| Crystal | Space group | Case | Theory | Remark | Result |
|---|---|---|---|---|---|
| zinc-blende ZnS | F-43m | C_i | G0W0@r2SCAN + r2SCAN relaxation energies | a lower state may be missing; a charge may not be stable; the host's gap may be too narrow; not converged with the cell's size; not checked against measurements | trap level Et − Ev (2+/1+) 0.87 eV |
| rhombohedral yttrium oxyfluoride | R-3m | Nb_Y | HSE06 hybrid DFT | less sure for a partly filled d or f shell; the host's gap may be too narrow | trap level Et − Ev (2+/1+) 3.79 eV; trap depth Ec − Et (2+/1+) 2.85 eV; trap level Et − Ev (1+/0) 4.30 eV; trap depth Ec − Et (1+/0) 2.34 eV |
| beta-Si3N4 | P63/m | B on Si's site next to Ti on Si's site, in its lowest form at each charge | r2SCAN meta-GGA | not checked against measurements | trap level Et − Ev (0/1-) 0.32 eV; d(ET − EV)/dp, 0/-1 level 0 meV/GPa; pressure dependence of the (0/-1) level depth below EC, d(EC − ET)/dP 14 meV/GPa |
| hexagonal lanthana | - | Zn_i | HSE06 hybrid DFT | r2SCAN misplaces the host's 4f levels; a lower state may be missing; the host's gap may be too narrow; this method missed its lab check | trap level Et − Ev (3-/4-) 4.86 eV; trap depth Ec − Et (3-/4-) 0.38 eV |